Computed values

orthorhombic Si₂TiZr in Pmn2₁, (100)-oriented surface, 7.5 Å thick layer by DFT-PBE => work function Φ 3.71 eV
trigonal AgIn in P3m1, (112̄0)-oriented surface, 7.8 Å thick layer by DFT-PBEsol => mean NN distance 2.786 Å, height difference between the highest and lowest nuclei in the film 6.926 Å, shortest interatomic distance 2.739 Å
monoclinic NbS₃SeW in Cm, ultrathin sheet, thickness 1 layer by r2SCAN+D3(BJ) => calculated bandgap energy 0.00 eV
hexagonal InTe in P6₃/mmc, ultrathin sheet, thickness 1 layer by SevenNet-0+D3(BJ) (machine-learned potential) => cleavage energy E_cl 0.32 J/m^2
NbS₂, neutral vacant S site in a sheet, S-rich case, periodic cell with 36 atoms by DFT-PBE => formation energy 1.55 eV
tetragonal O₂Os in P4₂/mnm by DFT-PBEsol => lattice parameter a 4.471 Å, c 3.193 Å, ρ_calc 11.56 g/cm3, Os–neighbour distance averaged over the 6 closest atoms 1.986 Å [expt.: a = 4.51, c = 3.19 Å (tetragonal), density = 11.4 g/cm³ (tetragonal, 298 K)]
orthorhombic Co₃Ge₂NbSiTa₂ in Amm2 by DFT-PBEsol => ρ_calc 11.00 g/cm3, mean NN distance 2.436 Å, lattice parameter a 3.661 Å, lattice constant b 10.71 Å, c 6.197 Å, Nb–neighbour distance averaged over the 15 closest atoms 2.876 Å
rhombohedral GaInS₂ in R3m by vdW-DF => compression modulus 23 GPa
cubic CoTi in Pm3̄m, (110)-oriented surface, 16.6 Å thick layer by DFT-PBEsol => spin polarisation near the Fermi level 9.45 %
orthorhombic AsCuPPd₂ in Pmm2 by r2SCAN+rVV10 => DOS near E_F (about ±0.4 eV) 0.562 states/eV per atom
GeSn4 in C2/m by DFT-r2SCAN => DOS near E_F (about ±0.4 eV) 0.070 states/eV per atom
InAsS4 in P2/m, sheet, 2 layers by PBE+D3(BJ) => work function Φ 6.11 eV
rhombohedral AlC₂Ti in R3̄m, neutral Al on the Ti site, 28-atom cell, chemical potentials of the pure elements by DFT-r2SCAN (remark: doubtful: it includes the strain energy of another functional's geometry) => formation energy 2.78 eV
monoclinic GeRu₂Si in P2₁, (100)-oriented surface, 9.6 Å thick layer by DFT-PBE => mean NN distance 2.450 Å, height difference between the highest and lowest nuclei in the film 8.157 Å, shortest interatomic distance 2.392 Å
trigonal Pb₃SSeTe in P3m1, (112̄0)-oriented surface, 8.7 Å thick layer by DFT-PBE (remark: doubtful: it includes the strain energy of another functional's geometry) => E_surf 0.24 J/m^2
triclinic AlAs₂Ga₁₀InP₁₀ in P1, neutral As self-interstitial, cell size N_atoms = 24 by revPBE => calculated electronic gap between occupied and empty levels 0.000 eV
Bi2S3, sheet by DFT-PBE => ionization potential (IP) 6.46 eV
rock-salt SrO in Fm-3m, (001) surface, 10.4 Å film by DFT-HSE06 => electron affinity χ 1.15 eV [expt.: SrO (Fm-3m): electron affinity = 1 eV]
NaBi in P4/mmm, (110) surface, 14.4 Å film by AM05 => work function Φ 2.72 eV
monoclinic Sb₄Se₃Te₃ in C2/m, ultrathin sheet, thickness 1 layer by rev-vdW-DF2 => ionization potential (IP) 5.34 eV
rock-salt NSc, neutral vacant Sc site, cell size N_atoms = 32 by DFT-PBE => net magnetic moment of the simulation cell (spin only) 1.016 μ_B, maximum atom-resolved spin moment 0.102 μ_B
cubic InN, substitutional S on the N site, 1 of 16 replaced by DFT (LDA) (remark: doubtful: it includes the strain energy of another functional's geometry) => substitutional energy -0.38 eV
zinc-blende CdTe, (110)-oriented surface, 13.8 Å thick layer by revPBE+D3 (remark: doubtful: it includes the strain energy of another functional's geometry) => E_surf 0.41 J/m^2
GaAlAsSb in R3m, neutral Ga-on-As antisite, 28-atom cell, from the pure elements by LAK (remark: doubtful: it includes the strain energy of another functional's geometry) => formation energy 2.21 eV
rhombohedral Al₃As₅GaIn in R3m, (112̄0)-oriented surface, 4.1 Å thick layer by DFT (LDA) => ionization potential (IP) 5.65 eV
Mg2Zn2S3Se in P3m1, (11-20) surface, 9.8 Å film by PBE0@PBE => ionization potential (IP) 7.04 eV
monoclinic Mo₄W₃ in C2/m, (001)-oriented surface, 5.2 Å thick layer by DFT-PBE => mean NN distance 2.568 Å, height difference between the highest and lowest nuclei in the film 4.178 Å, shortest interatomic distance 2.543 Å
tetragonal O₂Zr in P4₂/nmc, (100)-oriented surface, 9.1 Å thick layer by DFT-PBE => E_surf 1.33 J/m^2 [expt.: O2Zr (tetragonal, P42/nmc): mean surface energy = 0.9 J/m² (nanostructure, surface enthalpy, nanocrystalline samples, area from XRD crystallite size, oxide melt solution calorimetry)]
sulvanite Cu₃S₄V in P4̄3m by PET-OMAD-S (machine-learned potential) => formation energy -0.64 eV per atom
monoclinic Al₅AsGaP₅ in Cm by DFT-PBE => calculated largest energy gap near the Fermi level 1.522 eV, calculated electronic gap between occupied and empty levels 1.522 eV
monoclinic Cd₄HgTe₆Zn in Pm by PET-OMAD-S (machine-learned potential) => formation energy -0.33 eV per atom
tetragonal CaO₆SrTi₂ in I4̄2m by rigid-ion Morse (force field) => average volume per atom 11.7 Å³/atom